Computed values

Formula & System & Functional & Remark & Etch product desorption energy [eV] \\
\hline
fluorinated α-Al2O3(0001), with 15.3 F per nm² & reaction AlCl3* → Al vacancy + AlCl3(g) at a top Al atom (originally bonded to 3 O and 3 F), 1.37 nm² cell & HSE06-D3(BJ)//r2SCAN+rVV10 & not checked against measurements; a state may be metastable & 1.80 \\